First-principles data

orthorhombic TlCdBr3 (Pnma) / r2SCAN+rVV10 / d_NN(Cd–Br) 2.68 Å / d_NN(Tl–Br) 3.35 Å